Simulation summary

Sr$_2$LaAlO$_5$ [Pna2$_1$], temperature: 300 by Boltzmann equation in PBEsol -> average lattice thermal conductivity at 300 K from the Boltzmann transport equation (PBEsol) 1.67 W/(m K), PBEsol Boltzmann-transport lattice thermal conductivity κ$_l$ along the lowest-κ direction at 300 K 1.56 W/(m K), lattice thermal conductivity anisotropy κ$_{max}$/κ$_{min}$ at 300 K (PBEsol, BTE) 1.17, average phonon linewidth-to-frequency ratio at 300 K from the Boltzmann transport equation with PBEsol 4.1 %, interband tunnelling share of κ$_{lat}$ at 300 K (Boltzmann equation, PBEsol functional) 34 %
Be2ThF8 [I-4m2], temperature: 300 by Boltzmann equation in PBEsol -> average lattice thermal conductivity at 300 K from the Boltzmann transport equation (PBEsol) 2.11 W/(m K)
LiTh3AsO5 [P4/nmm], temperature: 300 by Boltzmann equation in PBEsol -> average lattice thermal conductivity at 300 K from the Boltzmann transport equation (PBEsol) 8.41 W/(m K), PBEsol Boltzmann-transport lattice thermal conductivity κ$_l$ along the lowest-κ direction at 300 K 3.02 W/(m K), lattice thermal conductivity anisotropy κ$_{max}$/κ$_{min}$ at 300 K (PBEsol, BTE) 3.68, average phonon linewidth-to-frequency ratio at 300 K from the Boltzmann transport equation with PBEsol 1.6 %, interband tunnelling share of κ$_{lat}$ at 300 K (Boltzmann equation, PBEsol functional) 4 %
Be2ZrF8 [I-4], temperature: 300 by Boltzmann equation in PBEsol -> average lattice thermal conductivity at 300 K from the Boltzmann transport equation (PBEsol) 6.19 W/(m K)